DFT results

At the r²SCAN+rVV10 level, Ca+W co-substituted Hf0.5Zr0.5O2 with the tetragonal P42/nmc structure (cation-site fractions: 6.25% Ca, 6.25% W) (stress-free, one quasi-random Hf14Zr14Ca2W2O64 cell) (remark: the tetragonal cell is distorted, and is tetragonal only on average) shows an effective CN of W of 4.9, a d_mean(W), bond length of 1.869 angstrom, an effective CN of O of 3.1 and a d_mean(O), bond length of 2.110 angstrom.
At the r²SCAN+rVV10 level, cation-codoped polar orthorhombic Hf0.5Zr0.5O2 containing Al (6.25% of cation sites) and W (3.12% of cation sites) (stress-free, one quasi-random Zr15Hf14Al2WO64 cell) shows an effective CN of W of 5.8, a d_mean(W), bond length of 1.937 angstrom, an effective CN of O of 3.3 and a d_mean(O), bond length of 2.109 angstrom.
According to r²SCAN+rVV10, TiO2 in the rutile structure with Ti partially replaced by Zn and W (1 and 1, respectively, in 8 formula units) (lowest arrangement found, stress-free, space group Cm) (remark: not checked against measurements; functionals give different space groups) has an effective coordination number (ECN) of tungsten of 5.7, a maximum displacement d_max of W from its ideal site of 0.15 angstrom, an average bond length at the Zn sites of 2.063 angstrom, a shortest Zn bond length of 2.004 angstrom, an effective coordination number (ECN) of zinc of 5.8 and a maximum displacement d_max of Zn from its ideal site of 0.07 angstrom.